Simulation summary

## Mo(110) with 3.6 F per nm² on its terrace, etch step *MoF3 + *F → MoF4(g) (the Mo is an adatom, and takes F from the terrace), 1.12 nm² cell
r²SCAN+rVV10 results
remark: not checked against measurements; a structure isn't fully relaxed; the open-shell product is less sure
E_des of the gaseous product: 4.21 eV
E_des (from the most stable adsorbed form found): 4.72 eV

## amorphous Al2O3 with 7.2 OH per 100 Å² of surface, reaction Ru(cymene)(chd) → Ru(cymene)* + chd (Ru(cymene)(chd) = (1,3-cyclohexadiene)(p-cymene)ruthenium), supercell area of 1.11 nm²
r²SCAN+rVV10 results
remark: not checked against measurements; one patch of a glass that a learned potential made; other bonds change too; the adsorbed product is no minimum; the slab has a lower form
by-product desorption energy: 0.99 eV

## α-cristobalite SiO2(101) with 4.9 F per nm², etch step (*O)SiF3 + COF2(g) → *OCOF + SiF4(g) (COF2 breaking the last Si-O back bond; once the site has reacted with 2 HF), 1.63 nm² cell
RPBE//r²SCAN+rVV10 results
remark: not checked against measurements; a better way to the gas may need less
desorption energy of the gas-phase product: -0.20 eV

## H-covered AlN(000-1), reaction Ga(CH3)3(g) + H* → Ga(CH3)2* + CH4(g) (exchange with a surface group; the molecule's C atom bonds to the surface group's H atom, and the rest of the molecule stays on the surface) at a surface N atom, H on three top atoms in four, 1.00 nm² cell
r²SCAN+rVV10 results
remark: not checked against measurements; includes a rearrangement after desorption
product desorption energy: -0.09 eV

## otherwise clean Ge(001)-2×1, strained by −3.0% in its plane, reaction H* + H* → H2(g) (recombinative desorption) at neighbouring atoms of two dimers in one row (Ge-H and Ge-H), 2.41 nm² cell
HSE06-D3(BJ)//r²SCAN+rVV10 results
remark: not checked against measurements; a state with two lone dangling bonds may have a lower, spin-polarized form; includes a rearrangement after desorption
product desorption energy: -0.23 eV

## amorphous Si3N4 with 4.3 F and 4.3 NH per nm², etch step (*N)3SiF + HF(g) + H2O(g) → (*N)2SiF2 + *NH + H2O(g) (HF breaking the Si-N back bond, with H2O as the proton's relay), at the Si that starts bonded to F at 1.58, N at 1.73, N at 1.77 and N at 1.80 Å, whose 1.77 Å bond breaks, 1.16 nm² cell
rev-vdW-DF2//r²SCAN+rVV10 results
remark: not checked against measurements; a better way to the gas may need less; its edge-sharing tetrahedra may be unusually reactive; one patch of a glass that a learned potential made; one site of one small amorphous model; the surface is metastable, as it has a lower form
desorption energy of the gas-phase product: 0.38 eV

## Si(001)-(2×1):Cl, reaction PH3(g) + Cl* → PH2* + HCl(g) (exchange with a surface group; the two bonds swap partners) at a surface Ge atom next to Ge, surface supercell of 2.36 nm²
ωB97M-V//r²SCAN+rVV10 results
remark: not checked against measurements; includes a rearrangement after desorption
product desorption energy: -0.25 eV

## hydroxylated tetragonal SrTiO3(001), SrO-ended, with 3.3 OH that bridge two Sr and 3.3 lattice OH per nm², etch step *Sr + *OH + HCl(g) → *Sr-Cl + H2O(g) (HCl turning OH into H2O, with its Cl going to Sr), 1.21 nm² cell
rev-vdW-DF2//r²SCAN+rVV10 results
remark: not checked against measurements; a better way to the gas may need less; the surface is metastable, as it has a lower form
E_des of the gaseous product: 1.13 eV

## Ru(0001) with 1.0 Cl per nm² on its terrace, etch step *RuO3 + *Cl → RuO3Cl(g) (the Ru is an adatom, and takes Cl from the terrace), 1.01 nm² cell
rev-vdW-DF2//r²SCAN+rVV10 results
remark: not checked against measurements; a structure isn't fully relaxed; its electronic state is in doubt; the open-shell product is less sure
E_des of the gaseous product: 5.58 eV

## β-ZrF4(100) with one added ZrF4 unit, ligand transfer F* + Hhfac → hfac* + HF, which hands hfac to the added Zr atom (originally bonded to 6 F), 1.54 nm² cell
HSE06-D3(BJ)//r²SCAN+rVV10 results
remark: not checked against measurements; includes a rearrangement after desorption
E_des of the gaseous product: -0.45 eV

## Al(111) at a terrace loading of 3.6 Cl/nm², etch step *AlCl + *Cl → AlCl2(g) (the Al is an adatom, and takes Cl from the terrace), cell area 1.10 nm²
RPBE//r²SCAN+rVV10 results
remark: not checked against measurements; other bonds change too; the open-shell product is less sure
E_des of the gaseous product: 1.44 eV

## hydroxylated monoclinic HfO2(-111) surface with terminal and bridging OH densities of 2.3 and 2.3 nm⁻², respectively, reaction O-H* + Ti(OiPr)4 → O-Ti(OiPr)3* + iPrOH (first ligand exchange), surface supercell of 1.31 nm²
r²SCAN+rVV10 results
remark: not checked against measurements; includes a rearrangement after desorption
product desorption energy: -0.26 eV

## Si(100)-(2×1), with one Cl on each dimer atom, etch step (*Si)2(*SiCl)Si• + Br2(g) → (*Si)2(*SiCl)SiBr + Br(g) (the dangling bond taking Br from Br2), 1.18 nm² cell
HSE06-D3(BJ)//r²SCAN+rVV10 with a ωB97M-V cluster correction results
remark: not checked against measurements
E_des of the gaseous product: 0.17 eV

## GaN(10-10), with one OH on each top Ga and one H on each top N, etch step *Ga + *NH2 + HF(g) → *Ga-F + NH3(g) (HF turning NH2 into NH3; once the site has reacted with 1 HF), 0.99 nm² cell
rev-vdW-DF2//r²SCAN+rVV10 results
remark: not checked against measurements; a better way to the gas may need less
desorption energy of the gas-phase product: 0.42 eV

## W(110) with 3.5 I per nm² on its terrace, etch step *WI + *I → WI2(g) (the W is an adatom, and takes I from the terrace), 1.13 nm² cell
r²SCAN+rVV10 results
remark: not checked against measurements; the open-shell product is less sure
E_des of the gaseous product: 7.30 eV
E_des (from the most stable adsorbed form found): 7.48 eV

## 4H-SiC(0001), with one OH on each top Si atom, reaction O-H* + Hf(NMe2)4 → O-Hf(NMe2)3* + HNMe2 (first ligand exchange), surface supercell of 0.98 nm²
ωB97M-V//r²SCAN+rVV10 results
remark: not checked against measurements; includes a rearrangement after desorption; on the hexagonally stacked one of this polytype's two terraces; other bonds change too
product desorption energy: -0.45 eV

## F-terminated m-ZrO2(-111) (18.0 F nm⁻²), ligand transfer F* + SiCl4 → Cl* + SiFCl3, which hands Cl to a top Zr atom (originally bonded to 5 F and 3 O), cell area 1.33 nm²
rev-vdW-DF2//r²SCAN+rVV10 results
remark: not checked against measurements; includes a rearrangement after desorption; the starting site has a lower form; the surface is metastable, as it has a lower form
E_des of the gaseous product: -0.28 eV

## Ta2O5 (amorphous, OH surface density 4.7/nm²), etch step *Ta + *OH + HF(g) → *Ta-F + H2O(g) (HF turning OH into H2O), at a site with one Ta that starts bonded to O at 1.88, O at 1.93, O at 1.98, O at 2.01, O at 2.02 and O at 2.14 Å, 1.27 nm² cell
HSE06-D3(BJ)//r²SCAN+rVV10 results
remark: not checked against measurements; a better way to the gas may need less; one patch of a glass that a learned potential made; the surface is metastable, as it has a lower form
desorption energy of the gas-phase product: 1.18 eV

## Al0.25Ga0.75N(000-1):H, reaction Mg(C5H5)2(g) + H* → MgC5H5* + C5H6(g) (exchange with a surface group; the molecule's C atom bonds to the surface group's H atom, and the rest of the molecule stays on the surface) at a surface N atom, H-covered to 0.75 monolayer, 1.04 nm² periodic surface cell
r²SCAN+rVV10 results
remark: not checked against measurements; includes a rearrangement after desorption; one random arrangement of the alloy
product desorption energy: -0.35 eV

## disordered RuO2 adlayer on Ru(0001) with surface OH coverage of 3.8 per nm² (model of native RuOx on Ru), reaction O-H* + MoF6 → O-MoF5* + HF, supercell area of 1.57 nm²
r²SCAN+rVV10 results
remark: not checked against measurements; one patch of a glass that a learned potential made; the reference surface relaxed to a lower form
by-product desorption energy: 0.70 eV

## hydroxylated hexagonal La2O3(0001) at a coverage of 10.0 OH per nm², reaction O-H* + Ta(NtBu)(NEt2)3 → O-Ta(NtBu)(NEt2)2* + HNEt2 (first ligand exchange), surface supercell of 1.20 nm²
RPBE//r²SCAN+rVV10 results
remark: not checked against measurements; includes a rearrangement after desorption
product desorption energy: -2.07 eV

## (110) surface of NiAl with 1.1 terrace F per nm², etch step *Al + *F → AlF(g) (the Al is an adatom, and takes F from the terrace), cell area 0.92 nm²
r²SCAN+rVV10 results
remark: not checked against measurements
E_des of the gaseous product: 2.71 eV